DFT results

According to DFT-HSE06, Ba₂CoB₆O₁₂(011̄2) (space group R3̄) (outermost layer O (out of BO), subsurface Ba, B (out of BO) and O, from the bulk band edges) has a VBM depth below vacuum of 6.3 eV.
According to DFT-r2SCAN, SrPd₅(101̄0) (space group P6/mmm) (outermost layer Pd, subsurface 2 Pd) has a work function φ of 5.3 eV.